Computed values

| crystal | space group | system | method | remark | result |
|---|---|---|---|---|---|
| ZrWB4 | Immm | - | GGA-PBEsol | - | Debye temperature Θ$_D$ from the average sound velocity 750.4 K |
| rhombohedral CaPdCuGa | R3m, no. 160 | - | r²SCAN | - | (ρλ)_ab 8.265 10⁻¹⁶ Ω m²; ρ × λ parallel to the c axis 24.05 10⁻¹⁶ Ω m² |
| Hg5ZnSe2Te4 | P3m1 | - | GGA-PBEsol | - | lowest optical-branch frequency at the BZ center (negative for an imaginary mode) 15.02 cm⁻¹ |
| tetragonal MgCdHg$_2$Se$_4$ | I$\bar{4}$2m, no. 121 | - | LDA | - | lowest optical-branch frequency at the BZ center (negative for an imaginary mode) 13.64 cm⁻¹ |
| trigonal Ti$_2$TaW$_2$N$_5$ | P3m1, no. 156 | - | r²SCAN | - | heat of formation -1.04 eV atom⁻¹ |
| tetragonal ordered MgS$_{0.5}$Te$_{0.5}$ | I$\bar{4}$2d, no. 122 | - | r²SCAN0 | - | atomic volume 27.3 A^3/atom |
| monoclinic Cs$_2$AlVTe$_4$ | C2, no. 5 | - | optPBE-vdW | - | largest local magnetic moment (spin contribution) 1.916 μB; mixing enthalpy with respect to C2/c CsVTe$_2$ and C2/c CsAlTe$_2$ 23.40 meV atom⁻¹ |
| cubic WZn$_7$ | Fm$\bar{3}$m, no. 225 | - | optPBE-vdW | - | atomic volume 15.1 A^3/atom |
| orthorhombic PSF$_3$ | Pmn2$_1$, no. 31 | - | r²SCAN+D3(BJ) | - | heat of formation -2.14 eV atom⁻¹ |
| tetragonal SrPt$_2$ZnAl | I$\bar{4}$m2, no. 119 | - | rev-vdW-DF2 | - | mean density of states in a window of roughly ±0.2 eV centred on E$_F$ 0.412 states/eV per atom |
| NbRuRhCu | Pmmm | on the lattice of NbRuNiCu | GGA-PBEsol | - | room-temperature resistivity 22.3 micro-ohm cm |
| rhombohedral Be$_2$Zn$_3$Se$_3$Te$_2$ | R3m, no. 160 | - | MACE-MPA-0+D3(BJ) (machine-learned potential) | without LO-TO splitting | highest phonon wavenumber at q = 0 (without LO–TO splitting) 527 cm⁻¹ |